{"formula": "Al₅InN₆(101̄0) surface", "sg": "P31m", "case": "9.6-Å-thick slab", "xc": "r2SCAN meta-GGA", "EA [eV]": 3.43}
{"formula": "CaMnSi", "sg": "P4/nmm", "case": "Ga_{Si} center, 1 of 8 replaced", "xc": "DFT (PBE)", "substitution energy E_sub [eV]": 0.77}
{"formula": "CoNiZr₂O₆", "sg": "R3", "xc": "DFT (PBEsol)", "remark": "doubtful: the gap is so narrow that the bands may be inverted", "hole effective mass (harmonic mean over directions) [m0]": 6.176}
{"formula": "ScVSi₄", "case": "(110)-oriented film, about 8 Å thick, orientation given in the ordered crystal's axes, with magnesium in place of the outermost scandium", "xc": "DFT (PBEsol)", "remark": "doubtful: the cells may differ in a second way, such as a distortion that only some of them made, so their differences needn't come from the stated change", "work function φ [eV]": 4.40}
{"formula": "YInV₂O₈", "sg": "I4̄", "case": "neutral v_{V} center (site 1 of 2), 24-site supercell", "xc": "PBEsol+U", "total spin magnetic moment of the cell [Bohr magnetons]": 5, "maximum local spin moment [Bohr magnetons]": 0.994}
{"formula": "LiOH", "sg": "P4/nmm", "case": "free-standing 2D crystal, 1 layer thick", "xc": "HSE06@PBE", "EA [eV]": 0.95}
{"formula": "GaAlS₃(100) surface", "sg": "C2/m", "case": "22.7-Å-thick slab", "xc": "HSE06@PBE", "EA [eV]": 4.33}
{"formula": "ilmenite-type MgSiO₃(0001) surface", "case": "13.7-Å-thick slab", "xc": "PBEsol+D3", "EA [eV]": 0.78}
{"formula": "ZnSnAsSb(112̄0) surface", "sg": "R3m", "case": "6.4-Å-thick slab", "xc": "DFT (PBEsol)", "⟨d_NN⟩ [Å]": 2.547, "slab thickness d between the centres of the outermost atoms [Å]": 4.935, "minimum nearest-neighbour distance [Å]": 2.417}
{"formula": "Rb4SeS", "sg": "P4/mmm", "xc": "DFT (PBEsol)", "enthalpy of mixing ΔH_mix from the Fm3̄m end members Rb₂Se and Rb₂S [meV/atom]": 2.703}
{"formula": "InAl₂Sb₃(112̄0) surface", "sg": "P3m1", "case": "9.0-Å-thick slab", "xc": "PET-OMat-S (machine-learned potential)", "surface energy γ [J/m2]": 0.45}
{"formula": "alpha-SnO", "case": "free-standing 2D crystal, number of layers: 2", "xc": "vdW-DF-cx", "EA [eV]": 3.61, "experimental value": "SnO (P4/nmm): electron affinity = 3.8 eV (printed film about 4 nm thick, UPS)"}
{"formula": "La₄BiSb(100) surface", "sg": "I4mm", "case": "9.4-Å-thick slab", "xc": "r2SCAN meta-GGA", "calculated E_gap [eV]": 0.00}
{"formula": "GaInO3", "sg": "R-3", "case": "(10-11) surface, 8.6 Å film", "xc": "DFT (PBE)", "valence band maximum below the vacuum level [eV]": 6.40}
{"formula": "TiSnGe₂O₈", "sg": "Cmmm", "case": "neutral Sn_{Ge} center, 24-site supercell", "xc": "DFT (PBEsol)", "average nearest-neighbor outward relaxation at the defect site [Å]": 0.114, "greatest distance moved by any host atom [Å]": 0.148}
{"formula": "PdSeS(010) surface", "sg": "P2₁2₁2₁", "case": "11.5-Å-thick slab", "xc": "DFT (PBE)", "remark": "doubtful: it includes the strain energy of another functional's geometry", "surface energy γ [J/m2]": 0.50}